First-principles data

| Compound | Symmetry | Case | Theory | Remark | Result |
|---|---|---|---|---|---|
| tetragonal zinc gallate | I4_1/amd | substitutional Pd on the Ga site, 1 of 8 replaced | r2SCAN | - | net spin moment of the cell 0.999 μB; largest spin moment on one atom 0.602 μB |
| Hf4ZrS10 | C2/m | As substituting for S (site 1 of 5), 5% As | r2SCAN+D3(BJ) | doubtful | net spin moment of the cell 0.335 μB; largest spin moment on one atom 0.092 μB |
| Hf2VS4Te2 | - | Cl substituting for S (next to 1 Hf and 2 V) in a sheet, 1 in 12 | HSE06 | doubtful | net spin moment of the cell 6 μB |
| LiNbO3-type zinc metatitanate | R3c | substitutional P on the O site, 1 of 24 replaced | r2SCAN | - | net spin moment of the cell 1 μB; largest spin moment on one atom 0.383 μB |
| Tl2ReBr6 | C2/m | Te substituting for Br (site 1 of 2), 1 in 24 | rVV10 | not the ground state; doubtful: the cell isn't fully relaxed | net spin moment of the cell 10.71 μB; largest spin moment on one atom 2.016 μB |
| tetragonal Rb2KMnF6 | I4/m | neutral missing Rb atom, 30-atom supercell | PBEsol | - | net spin moment of the cell 11 μB; largest spin moment on one atom 3.327 μB |
| trigonal Ba5Cr5O14 | P-3m1 | substitutional W on the Cr site (site 3 of 3), 1 of 5 replaced | r2SCAN+rVV10 | not the ground state | net spin moment of the cell 10 μB; largest spin moment on one atom 2.521 μB |
| monoclinic FeSeO3F | P2_1/c | neutral missing Se atom, 48-atom supercell | LDA+U | not the ground state | net spin moment of the cell 40 μB; largest spin moment on one atom 4.196 μB |